Simulation summary

| formula | method | remark | result |
|---|---|---|---|
| Pm-3m LaAlO3(110) on Pmc21 AlGaN2(100) [wurtzite (11-20)], fit 2 | r2SCAN+rVV10 | - | work of separation per unit area 2.18 J m⁻²; minimum atom–atom distance between film and substrate 1.78 angstrom; interface dipole potential step ΔV -0.664 eV |
| Fm-3m ErAs(100) grown on P4_2/mnm V8N(100), coincidence cell 2 | r2SCAN+rVV10 | - | work of separation per unit area 2.79 J m⁻²; minimum atom–atom distance between film and substrate 2.43 angstrom; contact potential difference Φ(ErAs) − Φ(V8N) -0.762 eV |
| I-42d CuInSe2(110) grown on F-43m GaAs(110) | r2SCAN+rVV10 | - | work of separation per unit area 1.35 J m⁻²; minimum atom–atom distance between film and substrate 2.33 angstrom; interface dipole potential step ΔV 0.0986 eV |
| Pnma Sr3SiO(010) grown on C2/c Nb2O5(111) | r2SCAN+rVV10 | - | work of separation per unit area 1.91 J m⁻²; minimum atom–atom distance between film and substrate 1.83 angstrom; interface dipole potential step ΔV -1.83 eV |
| Pm-3m RbMnF3(100) grown on C2/m Ga2O3(100) | r2SCAN+rVV10 | - | work of separation per unit area 1.24 J m⁻²; minimum atom–atom distance between film and substrate 2.05 angstrom; interface dipole potential step ΔV -0.745 eV |
| Fm-3m CeO2(111) grown on Cmcm La3TaO7(110) | r2SCAN+rVV10 | - | work of separation per unit area 1.22 J m⁻²; minimum atom–atom distance between film and substrate 2.09 angstrom; interface dipole potential step ΔV 1.55 eV |
| Fm-3m Ir(111) on Fm-3m K2Pt(111) | r2SCAN+rVV10 | this method failed a lab check: work of separation | work of separation per unit area 1.75 J m⁻² |
| Cmce Ga(001) on P42/mnm IrO2(110) | r2SCAN+rVV10 | - | work of separation per unit area 2.58 J m⁻²; minimum atom–atom distance between film and substrate 2.02 angstrom; contact potential difference Φ(Ga) − Φ(IrO2) -1.83 eV |
| Im-3m Ta(110) grown on Pnma IrSi(010) | r2SCAN+rVV10 | - | work of separation per unit area 5.06 J m⁻²; minimum atom–atom distance between film and substrate 2.52 angstrom; contact potential difference Φ(Ta) − Φ(IrSi) -0.0544 eV |
| Fm-3m PbTe(110) grown on F-43m CdTe(110), coincidence cell 2 | r2SCAN+rVV10 | - | work of separation per unit area 0.685 J m⁻²; minimum atom–atom distance between film and substrate 2.86 angstrom; interface dipole potential step ΔV -0.378 eV |
| Sb(0001)/ZrO2(101) (tetragonal zirconia structure) stack | r2SCAN+rVV10 | this method failed a lab check: a work of adhesion's change between two substrates | interface separation energy 0.320 J m⁻²; work of adhesion (capped at twice the metal surface energy) 0.320 J m⁻²; contact angle (CA) 86.3 degrees |
| Pa-3 CuS2(100) grown on Pm-3m BaZrO3(100) | r2SCAN+rVV10 | this method failed a lab check: work of separation | work of separation per unit area 0.690 J m⁻² |
| P6_3/mmc Hf(10-10) grown on P6_3/mmc BN(0001) | r2SCAN+rVV10 | this method failed a lab check: work of separation | work of separation per unit area 0.647 J m⁻² |
| Cmc2_1 BaMgF4(010) grown on Pm-3m BaSnO3(110) | r2SCAN+rVV10 | - | work of separation per unit area 0.976 J m⁻²; minimum atom–atom distance between film and substrate 2.56 angstrom; interface dipole potential step ΔV 0.133 eV |
| Fm-3m LiF(100) grown on R-3m B6O(10-11) | r2SCAN+rVV10 | - | work of separation per unit area 1.22 J m⁻²; minimum atom–atom distance between film and substrate 1.43 angstrom; interface dipole potential step ΔV -2.61 eV |
| P3_121 AlPO4(0001) grown on P6_3/mmc MgMoN2(0001) | r2SCAN+rVV10 | - | work of separation per unit area 3.47 J m⁻²; minimum atom–atom distance between film and substrate 1.87 angstrom; interface dipole potential step ΔV 2.00 eV |
| P4/nmm BaZrN2(001) grown on P4mm BaTiO3(100) | r2SCAN+rVV10 | - | work of separation per unit area 3.08 J m⁻²; minimum atom–atom distance between film and substrate 2.06 angstrom; interface dipole potential step ΔV -4.36 eV |
| P-3m1 TiS2(0001) grown on Ia-3 Lu2O3(110) | r2SCAN+rVV10 | - | work of separation per unit area 0.545 J m⁻²; minimum atom–atom distance between film and substrate 2.75 angstrom; interface dipole potential step ΔV 0.948 eV |
| I4/mcm Ta2Si(101) grown on Cmce FeSi2(110) | r2SCAN+rVV10 | this method failed a lab check: work of separation | work of separation per unit area 3.94 J m⁻² |
| P6_3/mmc NbSe2(0001) grown on P2_1/c Ba2TiO4(010) | r2SCAN+rVV10 | this method failed a lab check: work of separation | work of separation per unit area 0.338 J m⁻² |
| P-6m2 GaSe(0001) grown on R-3m MgAl2Se4(0001) | r2SCAN+rVV10 | - | work of separation per unit area 0.241 J m⁻²; minimum atom–atom distance between film and substrate 3.92 angstrom; interface dipole potential step ΔV 0.0351 eV |
| Pbca PdS2(001) grown on P4_2/mnm SnO2(100) | r2SCAN+rVV10 | - | work of separation per unit area 0.328 J m⁻²; minimum atom–atom distance between film and substrate 2.78 angstrom; interface dipole potential step ΔV -1.10 eV |
| Fm-3m YB12(110) grown on Im-3m W(110), coincidence cell 2 | r2SCAN+rVV10 | - | work of separation per unit area 4.57 J m⁻²; minimum atom–atom distance between film and substrate 2.15 angstrom; contact potential difference Φ(YB12) − Φ(W) 0.485 eV |
| Fd-3m Ge(100) on Fm-3m BaO(100) | r2SCAN+rVV10 | - | work of separation per unit area 1.47 J m⁻²; minimum atom–atom distance between film and substrate 2.02 angstrom; interface dipole potential step ΔV 3.68 eV |